## Mn4Co2GeSi in P-4m2
r²SCAN results
electrons per atom (filled shells, Ge 4p): 3.4
band centre from the Fermi level (filled shells, Ge 4p): -4.59 eV
electrons per atom (filled shells, Si 3p): 3.3
band centre from the Fermi level (filled shells, Si 3p): -4.64 eV

## Pd6AuZn in P4/mmm
r²SCAN results
electrons per atom (filled shells, Pd 4d): 9.4
band centre from the Fermi level (filled shells, Pd 4d): -2.47 eV
electrons per atom (filled shells, Au 5d): 9.7
band centre from the Fermi level (filled shells, Au 5d): -4.15 eV
electrons per atom (filled shells, Zn 3d): 10
band centre from the Fermi level (filled shells, Zn 3d): -6.96 eV

## Y3Ge5 in Fdd2
r²SCAN results
electrons per atom (filled shells, Y 4d): 2.2
band centre from the Fermi level (filled shells, Y 4d): -2.61 eV
electrons per atom (filled shells, Ge 4s): 1.4
band centre from the Fermi level (filled shells, Ge 4s): -8.76 eV
electrons per atom (filled shells, Ge 4p): 2.8
band centre from the Fermi level (filled shells, Ge 4p): -3.16 eV

## Sc3CoGa2 in Pnma
r²SCAN results
electrons per atom (filled shells, Ga 4p): 2.7
band centre from the Fermi level (filled shells, Ga 4p): -2.02 eV

## Zr2AgZn16 in R3m
r²SCAN results
electrons per atom (filled shells, Zr 4d): 3.8
band centre from the Fermi level (filled shells, Zr 4d): -1.89 eV
electrons per atom (filled shells, Ag 4d): 9.8
band centre from the Fermi level (filled shells, Ag 4d): -5.48 eV
electrons per atom (filled shells, Zn 3d): 10
band centre from the Fermi level (filled shells, Zn 3d): -7.93 eV

## Y2PtZn3 in Pmm2
r²SCAN results
electrons per atom (filled shells, Y 4d): 2.4
band centre from the Fermi level (filled shells, Y 4d): -2.29 eV
electrons per atom (filled shells, Pt 5d): 9.1
band centre from the Fermi level (filled shells, Pt 5d): -3.41 eV
electrons per atom (filled shells, Zn 3d): 9.9
band centre from the Fermi level (filled shells, Zn 3d): -7.34 eV

## Mg2RuZn3 in R-3m
r²SCAN results
electrons per atom (filled shells, Ru 4d): 8.2
band centre from the Fermi level (filled shells, Ru 4d): -1.68 eV
electrons per atom (filled shells, Zn 3d): 10
band centre from the Fermi level (filled shells, Zn 3d): -7.43 eV

## C9H10AgNO3 in P21
r2SCAN+rVV10 results
electrons per atom (filled shells, Ag 4d): 9.8
band centre from the valence band top (filled shells, Ag 4d): -2.45 eV
electrons per atom (filled shells, C 2p): 2.7
band centre from the valence band top (filled shells, C 2p): -5.44 eV
electrons per atom (filled shells, O 2p): 4.7
band centre from the valence band top (filled shells, O 2p): -4.43 eV

## Pd8Sb2P in C2/m
r²SCAN results
electrons per atom (filled shells, Pd 4d): 9.3
band centre from the Fermi level (filled shells, Pd 4d): -3.19 eV
electrons per atom (filled shells, Sb 5s): 1.5
band centre from the Fermi level (filled shells, Sb 5s): -10.47 eV
electrons per atom (filled shells, Sb 5p): 3.3
band centre from the Fermi level (filled shells, Sb 5p): -4.61 eV

## Sc3AuC2 in P63/mmc
r²SCAN results
electrons per atom (filled shells, Sc 3d): 1.7
electrons per atom (filled shells, Au 5d): 9.7
band centre from the valence band top (filled shells, Au 5d): -4.38 eV
electrons per atom (filled shells, C 2p): 3.5
band centre from the valence band top (filled shells, C 2p): -1.16 eV

## Cs2TlBi2 in C2/c
r2SCAN+rVV10 results
electrons per atom (filled shells, Cs 5p): 6.0
band centre from the Fermi level (filled shells, Cs 5p): -9.55 eV
electrons per atom (filled shells, Tl 6s): 1.6
band centre from the Fermi level (filled shells, Tl 6s): -6.12 eV
electrons per atom (filled shells, Tl 6p): 1.7
electrons per atom (filled shells, Bi 6s): 1.8

## C14H10Ag2N2O9 in C2/c
r2SCAN+rVV10 results
electrons per atom (filled shells, N 2p): 1.8
band centre from the valence band top (filled shells, N 2p): -7.78 eV
electrons per atom (filled shells, H 1s): 0.6
band centre from the valence band top (filled shells, H 1s): -6.00 eV

## HgNiO2 in R-3m
r2SCAN+U results
electrons per atom (filled shells, Hg 5d): 9.6
band centre from the valence band top (filled shells, Hg 5d): -7.46 eV
electrons per atom (filled shells, Ni 3d): 8.2
band centre from the valence band top (filled shells, Ni 3d): -2.65 eV
electrons per atom (filled shells, O 2p): 5.1
band centre from the valence band top (filled shells, O 2p): -3.16 eV

## La2Pt7 in R-3m
r²SCAN results
electrons per atom (filled shells, La 5d): 2.1
band centre from the Fermi level (filled shells, La 5d): -3.41 eV
electrons per atom (filled shells, La 4f): 0.2
band centre from the Fermi level (filled shells, La 4f): -2.42 eV
electrons per atom (filled shells, Pt 5d): 8.9
band centre from the Fermi level (filled shells, Pt 5d): -3.42 eV

## Sc4Ru2CuAl in R-3m
r²SCAN results
electrons per atom (filled shells, Al 3p): 2.5
band centre from the Fermi level (filled shells, Al 3p): -2.42 eV

## La4GaGe2 in I-42d
r²SCAN results
electrons per atom (filled shells, Ga 4p): 2.2
band centre from the Fermi level (filled shells, Ga 4p): -0.78 eV
electrons per atom (filled shells, Ge 4s): 1.4
band centre from the Fermi level (filled shells, Ge 4s): -7.53 eV
electrons per atom (filled shells, Ge 4p): 3.0
band centre from the Fermi level (filled shells, Ge 4p): -1.36 eV